First-principles data

Compound	Symmetry	Theory	Remark	E_form [eV/atom]	experimental value
stannite-type CuMn2InSe4	I-42m	hybrid DFT (HSE06)	-	-0.8	-
Ru-Al compound RuAl5	I4/mcm	TM	-	-0.3	-
Ba-Mg-Ga compound BaMgGa3	I-4m2	vdW-DF2	-	-0.4	-
B5N3PAs	Imm2	r2SCAN+SOC	-	-0.3	-
orthorhombic NaBF4	-	DFT (PBEsol)	-	-3.0	formation enthalpy -1844.7 kJ/mol (298 K)
Zr3CoZn2	P4/mmm	DFT (LDA)	not the ground state; doubtful: it includes the strain energy of another functional's geometry	-0.3	-
Mg4P2O	I4/mmm	DFT (PBEsol)	-	-1.2	-
IrPd2NiGe2	P-4m2	hybrid DFT (HSE06)	doubtful: it includes the strain energy of another functional's geometry	-0.5	-
barium phosphide (BaP4)	P21/c	DFT (r2SCAN)	-	-0.6	-
La2YFe2RuSi6	C2/m	WC	-	-0.7	-
SnSiGe5C	Pm	DFT (r2SCAN)	-	0.3	-
La2CoGaSb	P4/mmm	optB86b-vdW	doubtful: it includes the strain energy of another functional's geometry	-0.7	-